DFT results

gaseous MoOCl4, name: tetrachlorooxomolybdenum by ωB97M-V//ωB97X-D3(BJ) → ΔE for cation relaxation from the neutral equilibrium structure -0.95 eV, anion energy change on optimisation from the neutral molecule's geometry -0.28 eV
gaseous SeBr3, name: selenium tribromide by ωB97M-V//ωB97X-D3(BJ) → ΔE for cation relaxation from the neutral equilibrium structure -1.19 eV, anion energy change on optimisation from the neutral molecule's geometry -0.86 eV
gaseous Fe(dmbd), name: (2,3-dimethylbutadiene)iron by ωB97M-V//ωB97X-D3(BJ) (remark: spin-contaminated) → ΔE for cation relaxation from the neutral equilibrium structure -0.48 eV
gaseous Ta(OEt)4, name: tetraethoxotantalum by ωB97M-V//ωB97X-D3(BJ) → ΔE for cation relaxation from the neutral equilibrium structure -1.90 eV, anion energy change on optimisation from the neutral molecule's geometry -0.63 eV
gaseous AsFBr, name: bromofluoroarsenic by ωB97M-V//ωB97X-D3(BJ) → ΔE for cation relaxation from the neutral equilibrium structure -0.17 eV
gaseous InMe2Cl, name: chlorodimethylindium by ωB97M-V//ωB97X-D3(BJ) → ΔE for cation relaxation from the neutral equilibrium structure -0.80 eV
gaseous RhH2F, name: fluorodihydridorhodium by ωB97M-V//ωB97X-D3(BJ) (remark: a species has a lower, rearranged form; a ground state's spin is unsure) → energy change on relaxation and rearrangement of the cation after vertical ionization -0.77 eV
gaseous AsOCl, name: chlorooxoarsenic by ωB97M-V//ωB97X-D3(BJ) → ΔE for cation relaxation from the neutral equilibrium structure -0.27 eV, anion energy change on optimisation from the neutral molecule's geometry -0.28 eV
gaseous ZrCl3(NEtMe), name: trichloro(ethylmethylamido)zirconium by ωB97M-V//ωB97X-D3(BJ) → ΔE for cation relaxation from the neutral equilibrium structure -0.64 eV, anion energy change on optimisation from the neutral molecule's geometry -0.60 eV
gaseous Ge(allyl)Cl3, name: (allyl)trichlorogermane by ωB97M-V//ωB97X-D3(BJ) → ΔE for cation relaxation from the neutral equilibrium structure -0.55 eV
gaseous TeH(NHMe), name: hydrido(methylamido)tellurium by ωB97M-V//ωB97X-D3(BJ) → ΔE for cation relaxation from the neutral equilibrium structure -0.71 eV
gaseous IrMeF3, name: trifluoro(methyl)iridium by ωB97M-V//ωB97X-D3(BJ) (remark: a ground state's spin is unsure) → ΔE for cation relaxation from the neutral equilibrium structure -1.54 eV, anion energy change on optimisation from the neutral molecule's geometry -0.52 eV
gaseous InMeI2, name: diiodo(methyl)indium by ωB97M-V//ωB97X-D3(BJ) → ΔE for cation relaxation from the neutral equilibrium structure -0.66 eV, anion energy change on optimisation from the neutral molecule's geometry -1.40 eV
gaseous HfH(NMe2), name: (dimethylamido)hydridohafnium by ωB97M-V//ωB97X-D3(BJ) (remark: the spin-orbit correction may lower a closed shell slightly too much) → ΔE for cation relaxation from the neutral equilibrium structure -0.23 eV, anion energy change on optimisation from the neutral molecule's geometry -0.06 eV
gaseous SiMeBr, name: bromo(methyl)silicon by ωB97M-V//ωB97X-D3(BJ) → ΔE for cation relaxation from the neutral equilibrium structure -0.41 eV, anion energy change on optimisation from the neutral molecule's geometry -0.18 eV
gaseous YOF, name: fluorooxoyttrium by ωB97M-V//ωB97X-D3(BJ) → ΔE for cation relaxation from the neutral equilibrium structure -0.57 eV, anion energy change on optimisation from the neutral molecule's geometry -0.06 eV